When Cs2PtF6 in Fm-3m is calculated with hybrid DFT (HSE06), the calculated band gap is 5.04 eV.